Calculated properties

The reaction OctSH → C8H17S* + H* (by S-H scission, opening one of the surface's Si-O bonds; OctSH = 1-octanethiol) on methylated amorphous SiO2 (a model of SiOCH), with 2.8 Si-CH3 and 1.4 OH per nm² (2.90 nm² cell, gas at 10 Pa) was studied in transition-state theory on r2SCAN+rVV10 (remark: this method missed its lab check on sticking probabilities; one patch of a glass that a learned potential made; the product can fall back, so it assumes a further step that takes 1 s; the slab may have a lower form), where its log10 of the net turnover frequency in s⁻¹ at 150 °C, neglecting competing reactions equals -10.1, its log10 of the net turnover frequency in s⁻¹ at 250 °C, neglecting competing reactions equals -11.1, its log10 of the net turnover frequency in s⁻¹ at 350 °C, neglecting competing reactions equals -11.8 and its log10 of the net turnover frequency in s⁻¹ at 450 °C, neglecting competing reactions equals -12.3.